formula; symmetry; system; theory; net magnetization [Bohr magnetons per atom]
MnCo₄Ni₄(100) slab; I4/mmm; 14.8 Å slab; HSE06; 1.65
Heusler NbCo2Al; Fm-3m; (110) surface, 6.3 Å film; PBEsol; 0.04